According to r2SCAN+rVV10, the etch step (*O)3SiF + CHF3(g) → (*O)2SiF2 + *OCHF2 (CHF3 breaking the Si-O back bond) on OH-terminated amorphous SiO2 (4.1 OH nm⁻²) (at the Si that starts bonded to F at 1.58, O at 1.60, O at 1.61 and O at 1.63 Å, whose 1.63 Å bond breaks, 1.45 nm² cell) (remark: one patch of a glass that a learned potential made; one site of one small amorphous model; the reference surface relaxed to a lower form; the saddle may be that of another motion; the surface is metastable, as it has a lower form; charges from the smooth valence density) has a net Bader charge on the O atom involved in the reaction at the transition state of -1.61 e, a net Bader charge on the Si atom involved in the reaction at the transition state of 3.27 e, a net Bader charge on the C atom involved in the reaction at the transition state of 1.59 e and a net Bader charge on the F atom involved in the reaction at the transition state of -0.83 e.